Computed values

AuC<sub>2</sub>GeTi<sub>4</sub> in P-6m2 by DFT-r2SCAN -> electric field gradient V<sub>zz</sub> at Ge -21.9 ×10²¹ V/m², Ge quadrupolar asymmetry parameter η<sub>Q</sub> 0.00, Ge NQCC (absolute value) 104 MHz, maximum germanium nuclear quadrupole resonance (NQR) frequency 17.3 MHz, electric field gradient V<sub>zz</sub> at C 0.13 ×10²¹ V/m², C quadrupolar asymmetry parameter η<sub>Q</sub> 0.00